DFT results

hybrid DFT (HSE06) gives diffusion of O-site S via O vacancies in argutite (GeO<sub>2</sub>) (path: the lowest for long-range travel within one plane, charge +2) (remark: a rival form or path lies close; not checked against measurements) a migration volume (positive if pressure raises the barrier) of 2.9 Å3, a ∂E<sub>m</sub>/∂ε<sub>biax</sub> in the (001) plane, tensile strain positive of -49 meV/%, a lowest (signed) strain coefficient of the migration energy among orientations, under uniaxial tension along [100] of -39 meV/% and an upper limit over orientations of the slope of hopping barrier versus tensile strain, uniaxial loading along [100] of 12 meV/%. DFT-PBEsol predicts that Co interstitial migration in c-BN (path: the lowest for long-range travel, charge +1) (remark: a rival form or path lies close; not checked against measurements) has a migration volume (positive if pressure raises the barrier) of 1.2 Å3, a dE_m/dε for in-plane biaxial strain, (001) plane (ε > 0 in tension, min. over orientations) of -64 meV/%, a biaxial strain sensitivity of the activation energy for migration, (001) plane, tension positive, signed maximum over orientations of -7 meV/%, a lowest (signed) strain coefficient of the migration energy among orientations, under uniaxial tension along [110] of -151 meV/% and an upper limit over orientations of the slope of hopping barrier versus tensile strain, uniaxial loading along [110] of 143 meV/%. hybrid DFT (HSE06) gives C interstitial migration in C-type Sc<sub>2</sub>O<sub>3</sub> (path: the lowest for long-range travel, charge -2) (remark: a rival form or path lies close; not checked against measurements) a migration volume (positive if pressure raises the barrier) of -1.7 Å3, a dE_m/dε for in-plane biaxial strain, (001) plane (ε > 0 in tension, min. over orientations) of 9 meV/%, a biaxial strain sensitivity of the activation energy for migration, (001) plane, tension positive, signed maximum over orientations of 38 meV/%, a lowest (signed) strain coefficient of the migration energy among orientations, under uniaxial tension along [110] of -130 meV/% and an upper limit over orientations of the slope of hopping barrier versus tensile strain, uniaxial loading along [110] of 145 meV/%.